{"formula": "Zr2SeS3", "sg": "C2/m", "xc": "r2SCAN + SOC", "remark": "The undoped crystal's own electrons and holes change the coefficient by 10 μV/K or more up to 10¹⁹ per cm³ at 900 K, and the second set's often at heavier doping and lower temperature too. Those values hang on the gap, and on giving electrons and holes the same relaxation time. r2SCAN usually makes a gap too narrow. HSE06 gives these bands a gap of 1.26 eV", "intrinsic carrier density at 600 K [cm⁻³]": 2.5e+16, "intrinsic carrier density at 900 K [cm⁻³]": 9.1e+17}
{"formula": "In2SbP", "sg": "I-42d", "xc": "r2SCAN + SOC", "remark": "The undoped crystal's own electrons and holes change the coefficient by 10 μV/K or more up to 10¹⁸ per cm³ at 600 K and up to 10¹⁹ at 900 K, and the second set's often at heavier doping and lower temperature too. Those values, of which some even have their sign reversed, hang on the gap, and on giving electrons and holes the same relaxation time. r2SCAN usually makes a gap too narrow. HSE06 gives these bands a gap of 0.69 eV", "intrinsic carrier density at 300 K [cm⁻³]": 4.9e+14, "intrinsic carrier density at 600 K [cm⁻³]": 9e+16, "intrinsic carrier density at 900 K [cm⁻³]": 7.2e+17}